First-principles data

NaLiSi4N6 (Cm, no. 8) | DFT (PBE) (remark: doubtful: it includes the strain energy of another functional's geometry) | mixing enthalpy with respect to Cmc21 NaSi2N3 and Cmc21 LiSi2N3 11.87 meV atom⁻¹